{"compound": "Mn2ZnS3", "space_group": "Immm", "system": "(001) surface, 5.3 Å film", "method": "HSE03", "remark": "not the ground state", "net spin moment [μ_B/atom]": 1.67}